Computed values

PET-OMat-S (machine-learned potential) predicts that a Ni$_{Rh}$ center (next to 5 Rh and 7 Ru) in monoclinic Ru$_5$Rh$_7$ (P2/m) (substitution level 1/14) has a substitution energy E$_{sub}$ of 0.27 eV.

DFT-HSE06 gives a S$_{O}$ center (site 2 of 4) in monoclinic FeNbO$_4$ (iron(III) niobate) (C2/m) (substitution level 1/24) (remark: not the ground state; doubtful: two programs disagree under PBEsol) a substitution energy E$_{sub}$ of 3.67 eV.